compound  symmetry  case  functional  remark  result
SrAs<sub>3</sub>  C2/m  germanium-for-arsenic substitution (6-fold site), x_Ge = 8.33%  r2SCAN+SOC  -  density of states within about 0.4 eV of the Fermi level 0.146 states/eV per atom
Fe<sub>3</sub>Co<sub>3</sub>Ni<sub>4</sub>  P3m1  ruthenium-for-iron substitution (site 3 of 3), x_Ru = 11.1%  MS0  -  density of states within about 0.4 eV of the Fermi level 0.766 states/eV per atom; spin polarisation near the Fermi level -47.83 %; net spin moment of the cell 45.33 μB; largest spin moment on one atom 2.707 μB
AuCu<sub>2</sub>Zn  P4/mmm  -  DFT-LDA  -  density of states within about 0.4 eV of the Fermi level 0.306 states/eV per atom
Mg<sub>6</sub>Pd<sub>2</sub>Zn  P-3m1  silver-for-magnesium substitution (next to 3 Mg, 3 Pd and 1 Zn), 1-in-24 replacement  HSE06 hybrid DFT  -  density of states within about 0.4 eV of the Fermi level 0.251 states/eV per atom
Cu<sub>4</sub>Zn<sub>3</sub>  R-3  cadmium-for-zinc substitution, 1-in-12 replacement  HISS  -  density of states within about 0.4 eV of the Fermi level 0.215 states/eV per atom
Zr<sub>8</sub>ZnO<sub>9</sub>  R3  large pair separation  r2SCAN+SOC  -  density of states within about 0.4 eV of the Fermi level 0.364 states/eV per atom
Ni<sub>2</sub>AlP  P2<sub>1</sub>/c  -  r2SCAN+rVV10  -  density of states within about 0.4 eV of the Fermi level 0.293 states/eV per atom
PtPdSi  P4/nmm  neutral platinum on the palladium site, 24-atom simulation cell  DFT (PBEsol)  -  density of states within about 0.4 eV of the Fermi level 0.212 states/eV per atom
LaScNiP2  P63mc  neutral La vacancy, 30-atom cell  r2SCAN meta-GGA  -  density of states within about 0.4 eV of the Fermi level 0.406 states/eV per atom
Sr3Fe2CoO9  P-3m1  -  WC  -  density of states within about 0.4 eV of the Fermi level 0.336 states/eV per atom; spin polarisation near the Fermi level -50.41 %; largest spin moment on one atom 2.712 μB
SrIrZnGa  R3m  -  r2SCAN+rVV10  -  density of states within about 0.4 eV of the Fermi level 0.456 states/eV per atom
MgAgZn<sub>2</sub>Se<sub>4</sub>  I-42m  neutral argon interstitial, 32-atom simulation cell  HSE06 hybrid DFT  doubtful: the cells may differ in a second way, such as a distortion that only some of them made, so their differences needn't come from the stated change  density of states within about 0.4 eV of the Fermi level 0.298 states/eV per atom
Heusler ScPd2In  Fm-3m  Au substituting for Pd, 1 in 16  HSE06 hybrid DFT  -  density of states within about 0.4 eV of the Fermi level 0.395 states/eV per atom
Mn4CuS8  F-43m  -  DFT (PBEsol)  not the ground state  density of states within about 0.4 eV of the Fermi level 0.680 states/eV per atom; spin polarisation near the Fermi level -9.98 %; largest spin moment on one atom 1.246 μB
IrRh  Pmmn  neutral vacant iridium site, 32-atom simulation cell  DFT (PBEsol)  -  density of states within about 0.4 eV of the Fermi level 1.118 states/eV per atom
VCuGa<sub>2</sub>  P4/mmm  neutral carbon interstitial, 32-atom simulation cell  DFT (PBEsol)  -  density of states within about 0.4 eV of the Fermi level 0.512 states/eV per atom